Simulation summary

Formula, Space group, System, Theory, Calculated VBM–CBM gap [eV]
(110) W₅As₄ surface, I4/m, 13.6 Å thick film, HSE06, 0.00
RbAgS3, C2/c, -, HSE06, 2.43
Sc3Co2RhPt6, C2/m, -, HSE06, 0.00
LaNiCu₂, P1̄, -, GAM, 0.00